Calculated properties

transition-state theory on ωB97M-V//r2SCAN+rVV10 gives the reaction SnH3* → SnH* + H2(g) (elimination from an adsorbed fragment; the group's H leaves with one of its own H atoms) at two bonded surface atoms (Si-SnH3 and Si-H) on Si(110) surface with its remaining dangling bonds terminated by H (1.25 nm² cell) (remark: not checked against measurements; a higher saddle may lie on the way; the surface rearranged as it relaxed) a base-10 logarithm of the barrier-crossing rate constant in s⁻¹ at 400 °C of 1.9, a base-10 logarithm of the barrier-crossing rate constant in s⁻¹ at 600 °C of 4.5, a base-10 logarithm of the barrier-crossing rate constant in s⁻¹ at 800 °C of 6.2 and a base-10 logarithm of the barrier-crossing rate constant in s⁻¹ at 1000 °C of 7.3.